## Os(0001) surface under +2% strain at 400 °C and 10000 Pa
RPBE results
remark: counted from water less hydrogen
energy of adsorbed O: -0.20 eV

## Pt/Ru(0001) surface (T = 25 °C, p = 100 Pa)
PBE results
remark: counted from water less hydrogen
energy of adsorbed O: 1.87 eV